Computed values

Calculations on orthorhombic ordered CdS0.5Se0.5 in Pmn21, No. 31 (strained +2.4% in shear between [100] and [010]) with PBE0 yield a calculated bandgap energy of 2.41 eV.
With MACE-MPA-0 (machine-learned potential), we obtain for rhombohedral Eu2OTe in R-3m, No. 166 an isotropic shear modulus μ (Hill approximation) of 22.10 GPa, an isotropic Young's modulus in the Voigt–Reuss–Hill (VRH) scheme of 58.65 GPa, an elastic stiffness coefficient c11 of 75.41 GPa, an elastic stiffness coefficient c12 of 53.65 GPa, an elastic stiffness coefficient c13 of 39.18 GPa and an elastic stiffness coefficient c33 of 94.53 GPa.
With PBE, we obtain for orthorhombic ordered Hf0.25Ti0.75Si2 in C222, No. 21 a density of electronic states g(E) within roughly 0.4 eV on either side of the Fermi level of 0.332 states/eV per atom.
With r²SCAN, we obtain for tetragonal ordered Sr0.5Ca0.5S in P4/mmm, No. 123 an elastic stiffness coefficient c13 of 21.04 GPa, an elastic stiffness coefficient c33 of 127.1 GPa, an elastic stiffness coefficient c44 of 30.99 GPa, an isotropic Poisson ratio (VRH) of 0.222, a longitudinal sound velocity v_l (polycrystalline) of 5.862 km/s and a transverse elastic wave velocity in the polycrystal of 3.503 km/s.
With PBE+SOC, we obtain for a two-dimensional (2D) nanosheet of BiInSe3 (biaxial in-plane strain ε = +0.8%) (remark: doubtful) an EA of 5.33 eV.
With PBE, we obtain for LuAlO3 in C2/m (at 4 GPa) an average volume per atom of 11.4 Å³/atom.
Calculations on tetragonal PbTiO2Te in P4/mmm, No. 123 with SevenNet-0 (machine-learned potential) yield an average volume per atom of 18.5 Å³/atom.
Calculations on monoclinic ScBP2 in Cm, No. 8 with MACE-MPA-0 (machine-learned potential) yield an isotropic shear modulus μ (Hill approximation) of 35.00 GPa and an isotropic Young's modulus in the Voigt–Reuss–Hill (VRH) scheme of 90.94 GPa.
Calculations on cubic PbGe in F-43m, No. 216 with PBEsol yield a density of electronic states g(E) within roughly 0.2 eV on either side of the Fermi level of 0.165 states/eV per atom, an average Fermi velocity of 8.226 10⁵ m/s and an energy difference ΔE with respect to the I-4m2 phase of 7.05 meV/atom.
Calculations on delta-titanium nitride with r²SCAN yield a density of electronic states g(E) within roughly 0.2 eV on either side of the Fermi level of 0.411 states/eV per atom and an average Fermi velocity of 7.249 10⁵ m/s.
Calculations on orthorhombic TiSiO4 (titanium orthosilicate) in Cmmm, No. 65 with GW (G₀W₀@PBE) yield a calculated bandgap energy of 2.84 eV.
Calculations on trigonal Ti3Nb3C4 in P-3m1, No. 164 (under 5 GPa) with r²SCAN yield a density of electronic states g(E) within roughly 0.2 eV on either side of the Fermi level of 0.414 states/eV per atom.
Calculations on tetragonal Ba2SnTiO6 in P4/mmm, No. 123 (at the lattice parameters of Pb2SnTiO6) with PBEsol yield a nearest-neighbor distance averaged over all atoms of 2.136 Å and an average of the 12 shortest interatomic distances from the Ba site of 2.830 Å.
Calculations on monoclinic BeGa2O4 in P21/m, No. 11 ((001) in-plane biaxial strain of +1.2%) with PBE yield a lowest optical-branch frequency at the BZ center (negative for an imaginary mode) of 77.57 cm^-1.
Calculations on trigonal NbAlC2 in P3m1, No. 156 (at the lattice parameters of NbSiC2) with LDA (VWN) yield a calculated smallest direct gap of 0.563 eV.
With PET-OMat-S (machine-learned potential), we obtain for In2Ga2AlSb5 in R3m an isotropic shear modulus μ (Hill approximation) of 21.85 GPa and an isotropic Young's modulus in the Voigt–Reuss–Hill (VRH) scheme of 55.78 GPa.
Calculations on orthorhombic Sr4CoTaO8 in Cmmm, No. 65 with r²SCAN yield a net magnetization of 0.00 μB/atom.
Calculations on orthorhombic InAl5P6 in Pmm2, No. 25 with optB88-vdW (remark: doubtful) yield an electron effective mass m* of 0.37 m_e.
Calculations on α-cesium lead bromide ((001) in-plane biaxial strain of -0.75%) with PBE yield a calculated bandgap energy of 1.64 eV.
With PBE, we obtain for V2PBr in Amm2 (at 5 GPa) a density of electronic states g(E) within roughly 0.4 eV on either side of the Fermi level of 0.802 states/eV per atom.
Calculations on Cr2CoGa in Fm-3m with WC yield a density of electronic states g(E) within roughly 0.2 eV on either side of the Fermi level of 1.160 states/eV per atom, an average Fermi velocity of 1.860 10⁵ m/s, a spin polarisation near the Fermi level of 50.95 % and a maximum atom-resolved spin moment of 2.128 μB.
With r²SCAN, we obtain for monoclinic Ag2Sb8O21 in C2/m, No. 12 (remark: doubtful: the result may have an error that comes from the set-up or the analysis) an average distance from the Sb site to its first coordination shell of 2.064 Å.
Calculations on MnSbO3 in R3m (-3% biaxial strain in the (0001) plane, other dimensions held) with revTPSS (remark: doubtful) yield a density of electronic states g(E) within roughly 0.2 eV on either side of the Fermi level of 0.128 states/eV per atom and a spin polarisation near the Fermi level of 98.54 %.
Calculations on a two-dimensional (2D) nanosheet of WNbS3Se (uniaxially strained in-plane by -0.75%, normal to a shortest lattice vector) with LDA (remark: doubtful) yield a WF of 6.07 eV.
With PBE+D3, we obtain for trigonal LaBiIn2O6 in P-3m1, No. 164 ((0001) in-plane biaxial strain of -2.4%) a hole conductivity effective mass (directional harmonic mean) of 1.924 m_e, an E_strained − E_unstrained of 11.27 meV/atom and an avg. in-plane stress (+ = tension) of -4.866 GPa.
With PBE, we obtain for monoclinic TiIrPd2Si4 in Pm, No. 6 ((001) in-plane biaxial strain of -1%) a density of electronic states g(E) within roughly 0.2 eV on either side of the Fermi level of 0.282 states/eV per atom.
With LDA, we obtain for tetragonal BiCuSeO in P4/nmm, No. 129 (under 7.5 GPa) an average volume per atom of 15.6 Å³/atom.
With PBEsol, we obtain for orthorhombic AlGaPAs in Pmc21, No. 26 (under 1.5 GPa) (remark: without LO-TO splitting) a maximum zone-center phonon frequency (no LO-TO splitting) of 441 cm^-1.
Calculations on cubic Bi2Cr2O7 in Fd-3m, No. 227 with PBE+U yield an enthalpy of formation of -1.37 eV atom⁻¹.
With SevenNet-l3i5 (machine-learned potential), we obtain for trigonal SnCSi2Te8 in P3m1, No. 156 a lowest optical-branch frequency at the BZ center (negative for an imaginary mode) of -34.80 cm^-1.
Calculations on AgHF2 in R-3m with PBEsol (remark: doubtful) yield a hole conductivity effective mass (directional harmonic mean) of 5.069 m_e.
Calculations on trigonal ordered In0.5Ga0.5Sb in P3m1, No. 156 ((10-10) in-plane biaxial strain of -3%) with HSE06 (remark: doubtful: the step to a band edge, which was taken from another method's bands, may not hold here) yield a calculated bandgap energy of 0.00 eV. Experimentally, unstrained In0.5Ga0.5Sb (alloy, F-43m) has a band gap of 0.43 eV.